Simulation summary

With DFT (PBEsol), we obtain for scheelite-type SrMoO4 [I41/a] (at 4 GPa) a me* of 2.43 m0.
With r2SCAN meta-GGA, we obtain for AgNi2IO6 [R3] (remark: not the ground state) a me* of 0.36 m0.
Calculations on C2N2O [Pbca, orthorhombic] with r2SCAN meta-GGA yield a me* of 0.84 m0.
Calculations on SnPb2TeO4Br2 [Amm2, orthorhombic] ((100)-plane biaxial strain: -1.2%) with DFT (PBEsol) yield a me* of 0.32 m0.
With AK13, we obtain for MgCd2Hg2Te5 [Imm2] a me* of 0.15 m0.
Calculations on post-aragonite CaCO3 [Pmmn] (at 2 GPa) with r2SCAN meta-GGA (remark: doubtful) yield a me* of 1.81 m0.
With DFT (PBEsol), we obtain for CaPb2SnTe3S [Pm] (remark: doubtful) a me* of 0.17 m0.
With DFT (PBEsol), we obtain for SrCaFeN2 [C2/m] (-2.25% uniaxial strain along [100], other dimensions held) (remark: doubtful) a me* of 3.18 m0.
Calculations on PbGeSi4N8 [I-4, tetragonal] (shear strain of +1.5% between the [100] and [001] directions) with GFN1-xTB (tight binding) yield a me* of 0.84 m0.
Calculations on GeC [P3m1] (at 2 GPa) with GFN1-xTB (tight binding) yield a me* of 0.37 m0.
Calculations on Ca2AlBiO6 [I4/m, tetragonal] with OFR2 yield a me* of 0.37 m0.
With HSE06 hybrid DFT, we obtain for SrPdO3 [P63/mmc, hexagonal] (constrained to the BaPdO3 lattice) a me* of 1.00 m0.
Calculations on ordered Ba0.5Sr0.5S0.5Te0.5 [R3m, rhombohedral] with MS1 yield a me* of 0.42 m0.
With HSE06+D3, we obtain for C5H5FBrN [P21/m, monoclinic] (remark: doubtful) a me* of 3.10 m0.
Calculations on ZnTe [P6422, hexagonal] ((10-10)-plane biaxial strain: -3%) with DFT (PBEsol) yield a me* of 0.05 m0. Experiment gives unstrained ZnTe (cubic, F-43m) an electron mass of 0.122 m_e.
Calculations on C10H15N3S8 [P1] with rev-vdW-DF2 yield a me* of 3.02 m0.
Calculations on PbGe7SeTe7 [Cm, monoclinic] (-4.5% [100] uniaxial strain) with DFT (PBEsol) (remark: doubtful: the gap is so narrow that the bands may be inverted) yield a me* of 0.19 m0.
Calculations on ordered AuAl0.5Ga0.5O2 [R-3m, rhombohedral] with GAM yield a me* of 0.38 m0.
Calculations on layered hexagonal MgMoN2 with HSE06 hybrid DFT yield a me* of 0.50 m0.
With DFT (PBEsol), we obtain for β-Y2NCl3 [C2/m, monoclinic] (uniaxial strain ∥ [010]: +2.4%, transverse dimensions constant) a me* of 1.41 m0.
With rev-vdW-DF2, we obtain for AgGaP2Se6 [P-31c, trigonal] a me* of 0.17 m0.
Calculations on Ga2AlB2N5 [R3m] with DFT (PBEsol) yield a me* of 0.53 m0.
With r2SCAN meta-GGA, we obtain for Ba3Be3As2PH3 [R3, rhombohedral] a me* of 0.81 m0.
With r2SCAN meta-GGA, we obtain for Ba2SrTi3O9 [Amm2, orthorhombic] ((010)-plane biaxial strain: -1.5%) a me* of 0.68 m0.
With HSE06 hybrid DFT, we obtain for tetragonal AgGaS2 a me* of 0.19 m0.
Calculations on C27H22N2O [P-1, triclinic] (at 1 GPa) with r²SCAN+D3(BJ) yield a me* of 2.34 m0.
With r2SCAN meta-GGA, we obtain for Ga3AlBAs5 [R3m, rhombohedral] (remark: doubtful: the gap is so narrow that the bands may be inverted) a me* of 0.09 m0.
With HSE06 hybrid DFT, we obtain for Ge2H12B2N2 [P21/c, monoclinic] a me* of 0.73 m0.
With DFT-LDA, we obtain for Ar [Fm-3m, cubic] (at 4 GPa) a me* of 0.44 m0. Experimentally, Ar (solid, Fm-3m) at ambient pressure has an electron mass of 0.5 m_e (from Wannier series of Xe impurity, impurity exciton spectra).
With rVV10, we obtain for C5H5ClIN [P21/m, monoclinic] (-2.25% [001] uniaxial strain) (remark: doubtful) a me* of 2.21 m0.
With DFT-LDA, we obtain for PbBiPO6 [P312] a me* of 0.29 m0.
With r2SCAN meta-GGA, we obtain for NaBaAs [P-62m, hexagonal] a me* of 0.26 m0.